ωB97X-D3(BJ) run on gas-phase protolytic release of EtCpH from (EtCp)Rh(CO)2 by HBr, leaving RhBr(CO)2, EtCpH: 1-ethylcyclopentadiene finished: Rh-C distance (reacting bond in the first reactant) = 2.22 Å, Rh-C Mayer bond order (reacting bond in the first reactant) = 1.67, Hirshfeld charge on the Rh in the first reactant = 0.21 e, H-Br distance (reacting bond in the second reactant) = 1.42 Å, H-Br Mayer bond order (reacting bond in the second reactant) = 0.99